Crystal & System & Functional & Remark & Result \\
\hline
gaseous CoI(CO) & name: carbonyliodocobalt & ωB97X-D3(BJ) & - & Co–I distance 2.448 Å; Co–C distance 1.835 Å; angle subtended at Co by C and I 180 deg \\
gaseous CoI2⁺ & quintet, cation of: cobalt diiodide & ωB97X-D3(BJ) & a ground state's spin is unsure & Co–I distance (center to ligand) 2.404 Å; I–Co–I valence angle 180 deg \\
gaseous CoI3 & name: cobalt triiodide & ωB97X-D3(BJ) & - & Co–I distance (center to ligand) 2.405 Å; I–Co–I valence angle 120 deg \\
the gas-phase protolysis CoCp2 + HI → CoCpI + CpH & - & ωB97X-D3(BJ) & - & Co-I distance (new bond, first product) 2.43 Å; Mayer bond order of the first product's new cobalt–iodine bond 1.13; Hirshfeld stockholder charge on the first product's cobalt atom 0.26 e; length of the newly formed H–C bond in the second product 1.11 Å; Mayer bond order (MBO) of the newly formed H–C bond in the second product 0.92 \\